BiTe [Fm-3m, no. 225], +0.5% equibiaxial strain in (110) by DFT-PBE → electronic density of states near the Fermi level (within about 0.2 eV) 0.835 states/eV per atom, strain energy 0.090 meV/atom, mean in-plane stress σ∥ (positive = tensile) 0.159 GPa
TaNb2N3 [Immm, no. 71], under 2 GPa by DFT-PBEsol → electronic density of states near the Fermi level (within about 0.2 eV) 0.458 states/eV per atom
Nb2AlC MAX phase by DFT-PBEsol → electronic density of states near the Fermi level (within about 0.2 eV) 0.409 states/eV per atom
B2 LuAu [Pm-3m, no. 221], -2% equibiaxial strain in (111) by revPBE+D3(BJ)+SOC → electronic density of states near the Fermi level (within about 0.2 eV) 0.491 states/eV per atom, average vF 6.783 10⁵ m/s
SnCd3O4 [P3m1] by DFT-PBEsol → electronic density of states near the Fermi level (within about 0.2 eV) 0.155 states/eV per atom
ordered W0.5Mo0.5P1.5As0.5 [Cm, no. 8] by TPSS → electronic density of states near the Fermi level (within about 0.2 eV) 0.178 states/eV per atom
PbAlGeH [P3m1] by DFT-PBE → electronic density of states near the Fermi level (within about 0.2 eV) 0.127 states/eV per atom
HfTa2NbC4 [Cmmm], -1.5% uniaxial strain along [100] by DFT-PBE → electronic density of states near the Fermi level (within about 0.2 eV) 0.317 states/eV per atom, strain energy 3.810 meV/atom, uniaxial tensile stress (negative in compression) -7.304 GPa